[r2SCAN on HSE06 geometries] rutile GeO2, Mn_Ge center, charge 0, spin 3/2, about D2h symmetry, nucleus: Ge with 6 O at 1.87 to 1.91 Å, 3.43 Å from the atom with the most spin, mean of 4 alike: C_Q(⁷³Ge) = 16.5 MHz, ∫(ρ↑ − ρ↓) dV over the atom's Voronoi cell = 0.002 electrons